Calculated properties

Crystal & Space group & Functional & Remark & Mixing enthalpy with respect to C2/m Co3GaAl2In and C2/m Co3GaAl2Zn [meV atom⁻¹] \\
\hline
monoclinic Co6Ga2Al4ZnIn & #12 & vdW-DF2 & doubtful: it includes the strain energy of another functional's geometry & 5.568 \\